First-principles data

[DFT (r2SCAN)] B3 ZnO: maximum e33 over all directions = 0.99 C m⁻², max. longitudinal piezo coefficient d = 7.4 pC/N, maximum shear piezoelectric charge constant = 12.8 pC/N, absolute value of the hydrostatic piezoelectric charge coefficient = 0.0 pC/N, maximum longitudinal piezoelectric voltage coefficient g33* = 79.5 mV m/N, largest squared electromechanical coupling coefficient for thickness vibration = 4.7 %
[DFT (r2SCAN)] In₂Zn₃O₆ in R3m: maximum e33 over all directions = 0.74 C m⁻², max. longitudinal piezo coefficient d = 3.8 pC/N, maximum shear piezoelectric charge constant = 3.9 pC/N, absolute value of the hydrostatic piezoelectric charge coefficient = 2.8 pC/N, maximum longitudinal piezoelectric voltage coefficient g33* = 23.0 mV m/N, largest squared electromechanical coupling coefficient for thickness vibration = 1.5 %
[r2SCAN+U and HSE06] FeMg₂BiO₆ in R3: maximum e33 over all directions = 0.37 C m⁻², max. longitudinal piezo coefficient d = 2.6 pC/N, maximum shear piezoelectric charge constant = 5.6 pC/N, absolute value of the hydrostatic piezoelectric charge coefficient = 1.1 pC/N, maximum longitudinal piezoelectric voltage coefficient g33* = 20.1 mV m/N, largest squared electromechanical coupling coefficient for thickness vibration = 0.4 %
[r2SCAN+rVV10 and r2SCAN] AlBiBa₂Se₅ in Cmc2₁: maximum e33 over all directions = 0.20 C m⁻², max. longitudinal piezo coefficient d = 8.8 pC/N, maximum shear piezoelectric charge constant = 14.7 pC/N, absolute value of the hydrostatic piezoelectric charge coefficient = 2.4 pC/N, maximum longitudinal piezoelectric voltage coefficient g33* = 65.2 mV m/N, largest squared electromechanical coupling coefficient for thickness vibration = 0.2 %
[DFT (r2SCAN)] Aurivillius-phase Nb₂Bi₂SrO₉ in Cmc2₁: maximum e33 over all directions = 6.09 C m⁻², max. longitudinal piezo coefficient d = 56.4 pC/N, maximum shear piezoelectric charge constant = 115 pC/N, absolute value of the hydrostatic piezoelectric charge coefficient = 39.0 pC/N, maximum longitudinal piezoelectric voltage coefficient g33* = 69.7 mV m/N, largest squared electromechanical coupling coefficient for thickness vibration = 37.9 %
[DFT (r2SCAN)] BiBa₂O₄ in C2: maximum e33 over all directions = 0.20 C m⁻², max. longitudinal piezo coefficient d = 2.7 pC/N, maximum shear piezoelectric charge constant = 3.3 pC/N, absolute value of the hydrostatic piezoelectric charge coefficient = 0.9 pC/N, maximum longitudinal piezoelectric voltage coefficient g33* = 10.3 mV m/N, largest squared electromechanical coupling coefficient for thickness vibration = 0.1 %
[r2SCAN and PBEsol+U] Fe₂Zn₂OTe₃ in P-4m2: maximum e33 over all directions = 0.18 C m⁻², max. longitudinal piezo coefficient d = 4.3 pC/N, maximum shear piezoelectric charge constant = 18.7 pC/N, absolute value of the hydrostatic piezoelectric charge coefficient = 0.0 pC/N, maximum longitudinal piezoelectric voltage coefficient g33* = 25.2 mV m/N, largest squared electromechanical coupling coefficient for thickness vibration = 0.2 %
[DFT (r2SCAN)] Be₃ZnRbF₉ in P-6c2: maximum e33 over all directions = 0.08 C m⁻², max. longitudinal piezo coefficient d = 1.5 pC/N, maximum shear piezoelectric charge constant = 3.0 pC/N, absolute value of the hydrostatic piezoelectric charge coefficient = 0.0 pC/N, maximum longitudinal piezoelectric voltage coefficient g33* = 39.9 mV m/N, largest squared electromechanical coupling coefficient for thickness vibration = 0.2 %
[DFT (r2SCAN)] ferroelectric Ta₂Bi₂SrO₉: maximum e33 over all directions = 5.22 C m⁻², max. longitudinal piezo coefficient d = 24.7 pC/N, maximum shear piezoelectric charge constant = 48.1 pC/N, absolute value of the hydrostatic piezoelectric charge coefficient = 27.1 pC/N, maximum longitudinal piezoelectric voltage coefficient g33* = 32.3 mV m/N, largest squared electromechanical coupling coefficient for thickness vibration = 16.1 %
[r2SCAN and HSE06] MnZn₂MgS₄ in I-42m: maximum e33 over all directions = 0.22 C m⁻², max. longitudinal piezo coefficient d = 3.1 pC/N, maximum shear piezoelectric charge constant = 6.0 pC/N, absolute value of the hydrostatic piezoelectric charge coefficient = 0.0 pC/N, maximum longitudinal piezoelectric voltage coefficient g33* = 44.8 mV m/N, largest squared electromechanical coupling coefficient for thickness vibration = 0.6 %
[DFT (r2SCAN)] YBi(PO4)2 in I-4m2: maximum e33 over all directions = 0.60 C m⁻², max. longitudinal piezo coefficient d = 4.5 pC/N, maximum shear piezoelectric charge constant = 8.9 pC/N, absolute value of the hydrostatic piezoelectric charge coefficient = 0.0 pC/N, maximum longitudinal piezoelectric voltage coefficient g33* = 34.6 mV m/N, largest squared electromechanical coupling coefficient for thickness vibration = 1.2 %
[r2SCAN+rVV10 and r2SCAN] ZnCaSrSb₂ in Cmc2₁: maximum e33 over all directions = 0.93 C m⁻², max. longitudinal piezo coefficient d = 21.9 pC/N, maximum shear piezoelectric charge constant = 27.5 pC/N, absolute value of the hydrostatic piezoelectric charge coefficient = 7.0 pC/N, maximum longitudinal piezoelectric voltage coefficient g33* = 106 mV m/N, largest squared electromechanical coupling coefficient for thickness vibration = 7.8 %
[r2SCAN+rVV10 and r2SCAN] AlIn₂As₃ in I-4m2: maximum e33 over all directions = 0.05 C m⁻², max. longitudinal piezo coefficient d = 0.6 pC/N, maximum shear piezoelectric charge constant = 1.2 pC/N, absolute value of the hydrostatic piezoelectric charge coefficient = 0.0 pC/N, maximum longitudinal piezoelectric voltage coefficient g33* = 5.2 mV m/N, largest squared electromechanical coupling coefficient for thickness vibration = 0.0 %
[r2SCAN+rVV10 and r2SCAN] CuZn2AlTe4 in I-42m: maximum e33 over all directions = 0.04 C m⁻², max. longitudinal piezo coefficient d = 0.5 pC/N, maximum shear piezoelectric charge constant = 1.0 pC/N, absolute value of the hydrostatic piezoelectric charge coefficient = 0.0 pC/N, maximum longitudinal piezoelectric voltage coefficient g33* = 5.9 mV m/N, largest squared electromechanical coupling coefficient for thickness vibration = 0.0 %
[r2SCAN+rVV10 and r2SCAN] K3WO(SH)S3 in Pmn21: maximum e33 over all directions = 0.12 C m⁻², max. longitudinal piezo coefficient d = 3.6 pC/N, maximum shear piezoelectric charge constant = 6.9 pC/N, absolute value of the hydrostatic piezoelectric charge coefficient = 3.3 pC/N, maximum longitudinal piezoelectric voltage coefficient g33* = 69.6 mV m/N, largest squared electromechanical coupling coefficient for thickness vibration = 0.7 %
[r2SCAN+rVV10 and r2SCAN] ordered Mg₀.₈Cd₀.₂Te in P3m1: maximum e33 over all directions = 0.24 C m⁻², max. longitudinal piezo coefficient d = 6.6 pC/N, maximum shear piezoelectric charge constant = 9.9 pC/N, absolute value of the hydrostatic piezoelectric charge coefficient = 0.1 pC/N, maximum longitudinal piezoelectric voltage coefficient g33* = 90.8 mV m/N, largest squared electromechanical coupling coefficient for thickness vibration = 1.3 %
[r2SCAN+rVV10 and r2SCAN] iodargyrite (AgI): maximum e33 over all directions = 0.27 C m⁻², max. longitudinal piezo coefficient d = 20.9 pC/N, maximum shear piezoelectric charge constant = 39.3 pC/N, absolute value of the hydrostatic piezoelectric charge coefficient = 1.2 pC/N, maximum longitudinal piezoelectric voltage coefficient g33* = 322 mV m/N, largest squared electromechanical coupling coefficient for thickness vibration = 2.9 %
[DFT (r2SCAN)] SnBaN₂ in I-42d: maximum e33 over all directions = 0.97 C m⁻², max. longitudinal piezo coefficient d = 23.6 pC/N, maximum shear piezoelectric charge constant = 105 pC/N, absolute value of the hydrostatic piezoelectric charge coefficient = 0.0 pC/N, maximum longitudinal piezoelectric voltage coefficient g33* = 112 mV m/N, largest squared electromechanical coupling coefficient for thickness vibration = 4.2 %
[DFT (r2SCAN)] NbNaS₆ in Cc: maximum e33 over all directions = 0.35 C m⁻², max. longitudinal piezo coefficient d = 25.2 pC/N, maximum shear piezoelectric charge constant = 32.4 pC/N, absolute value of the hydrostatic piezoelectric charge coefficient = 6.3 pC/N, maximum longitudinal piezoelectric voltage coefficient g33* = 290 mV m/N, largest squared electromechanical coupling coefficient for thickness vibration = 5.1 %
[DFT (r2SCAN)] Mg₂BiYO₆ in R3: maximum e33 over all directions = 1.26 C m⁻², max. longitudinal piezo coefficient d = 6.2 pC/N, maximum shear piezoelectric charge constant = 5.9 pC/N, absolute value of the hydrostatic piezoelectric charge coefficient = 7.0 pC/N, maximum longitudinal piezoelectric voltage coefficient g33* = 47.4 mV m/N, largest squared electromechanical coupling coefficient for thickness vibration = 6.2 %
[DFT (r2SCAN)] Pb₃Zn₃WO₁₄P₂ in P321: maximum e33 over all directions = 0.60 C m⁻², max. longitudinal piezo coefficient d = 9.3 pC/N, maximum shear piezoelectric charge constant = 18.7 pC/N, absolute value of the hydrostatic piezoelectric charge coefficient = 0.0 pC/N, maximum longitudinal piezoelectric voltage coefficient g33* = 42.2 mV m/N, largest squared electromechanical coupling coefficient for thickness vibration = 1.4 %
[DFT (r2SCAN)] half-Heusler VRuSb in F-43m: maximum e33 over all directions = 3.02 C m⁻², max. longitudinal piezo coefficient d = 30.0 pC/N, maximum shear piezoelectric charge constant = 52.0 pC/N, absolute value of the hydrostatic piezoelectric charge coefficient = 0.0 pC/N, maximum longitudinal piezoelectric voltage coefficient g33* = 53.0 mV m/N, largest squared electromechanical coupling coefficient for thickness vibration = 8.0 %
[r2SCAN+U and HSE06] SnGeVO₆ in P4₂nm: maximum e33 over all directions = 0.14 C m⁻², max. longitudinal piezo coefficient d = 0.5 pC/N, maximum shear piezoelectric charge constant = 1.2 pC/N, absolute value of the hydrostatic piezoelectric charge coefficient = 0.0 pC/N, maximum longitudinal piezoelectric voltage coefficient g33* = 2.9 mV m/N, largest squared electromechanical coupling coefficient for thickness vibration = 0.0 %
[DFT (r2SCAN)] Ru₃Hf₂Sb₂ in R3m: maximum e33 over all directions = 0.31 C m⁻², max. longitudinal piezo coefficient d = 1.8 pC/N, maximum shear piezoelectric charge constant = 3.8 pC/N, absolute value of the hydrostatic piezoelectric charge coefficient = 0.5 pC/N, maximum longitudinal piezoelectric voltage coefficient g33* = 4.8 mV m/N, largest squared electromechanical coupling coefficient for thickness vibration = 0.1 %